First-principles data

When Co₈Ir₃Rh₅ (space group P3m1, no. 156) is calculated with PET-OMat-S (machine-learned potential), the B0 is 204 GPa. We ran PBEsol on Cd₂Mg₂S₃Se (space group Pmmm, no. 47) and found that its B0 is 79 GPa. We ran PBEsol on Cu₅Sc (space group F4̄3m, no. 216) and found that its B0 is 140 GPa. We ran SevenNet-l3i5 (machine-learned potential) on Ge₃PbSiSn (space group Cm, no. 8) and found that its B0 is 57 GPa. We ran PBEsol on CaCu₂P₂Sr (space group P3̄m1, no. 164) and found that its B0 is 78 GPa. When Fe₄Ni₂Pd (space group P1̄, no. 2) is calculated with MACE-MPA-0 (machine-learned potential), the B0 is 153 GPa. When GaS₃Se₄Y₈ (space group R3̄m, no. 166) is calculated with PET-OMAD-S (machine-learned potential), the B0 is 85 GPa. We ran MACE-MPA-0 (machine-learned potential) on Fe₅Ir₄ (space group I4/mmm, no. 139) and found that its B0 is 196 GPa. We ran r²SCAN on Al₇InPt₆Si (space group P1, no. 1) and found that its B0 is 166 GPa. When NbPd₈Ta₃ (space group Immm, no. 71) is calculated with r²SCAN, the B0 is 221 GPa. When AlNTi₃ (space group Cmcm, no. 63) is calculated with r²SCAN, the B0 is 157 GPa. We ran vdW-DF-cx on KTe₂Tl (space group I4/mcm, no. 140) and found that its B0 is 21 GPa. We ran EAM (force field) on AuPd₂Zr (space group I4/mmm, no. 139) and found that its B0 is 155 GPa. When BaNi₂Zn₃ (space group Cmcm, no. 63) is calculated with SevenNet-l3i5 (machine-learned potential), the B0 is 73 GPa. When Ba₄BiOSb (space group I4mm, no. 107) is calculated with PBEsol, the B0 is 34 GPa. We ran PBEsol on MgCd3STe3 (space group R3m) and found that its B0 is 43 GPa.